Simulation summary

Within GGA-PBEsol, the (10-11) surface of Co4Cu in R-3m (4.2 Å film) is found to have a mean nearest-neighbour distance of 2.319 Å, a film thickness measured between the outermost atomic centers of 3.252 Å and a shortest nearest-neighbor distance of 2.277 Å.

Within r²SCAN, the (110) β′-AlNi2Ti surface (slab thickness = 8.2 Å) is found to have a mean nearest-neighbour distance of 2.454 Å, a film thickness measured between the outermost atomic centers of 6.307 Å and a shortest nearest-neighbor distance of 2.395 Å.

the (11-20) tantalum digermanide surface in P6222, #180 (slab thickness = 6.6 Å) was studied in r²SCAN, where its mean nearest-neighbour distance equals 2.619 Å, its film thickness measured between the outermost atomic centers equals 5.100 Å and its shortest nearest-neighbor distance equals 2.593 Å.

The (001) surface of Mo5Al3 in I4/mcm (4.4 Å film) was studied in r²SCAN, where its mean nearest-neighbour distance equals 2.531 Å, its film thickness measured between the outermost atomic centers equals 3.059 Å and its shortest nearest-neighbor distance equals 2.364 Å.

Within r²SCAN, the (110) InNiY2 surface in P4/mmm, #123 (slab thickness = 4.8 Å) is found to have a mean nearest-neighbour distance of 2.735 Å, a film thickness measured between the outermost atomic centers of 2.590 Å and a shortest nearest-neighbor distance of 2.569 Å.

A film, in (100) orientation, of Co2CaSi2 (around 10 angstroms thick, outermost cobalt swapped out for nickel) was studied in GGA-PBEsol, where its mean nearest-neighbour distance equals 2.372 Å, its vertical distance between the top and bottom atoms equals 7.896 Å and its first-neighbor distance from a substitutional site to the film's host atoms equals 2.205 Å.

Within GGA-PBEsol, the (001) NiCo2 surface in I41/amd, #141 (slab thickness = 20.7 Å) is found to have a mean nearest-neighbour distance of 2.423 Å, a film thickness measured between the outermost atomic centers of 18.85 Å and a shortest nearest-neighbor distance of 2.390 Å.

Within GGA-PBEsol, the (001) wolframite-type indium niobate surface (slab thickness = 7.7 Å) is found to have a mean nearest-neighbour distance of 1.920 Å, a film thickness measured between the outermost atomic centers of 6.813 Å and a shortest nearest-neighbor distance of 1.794 Å.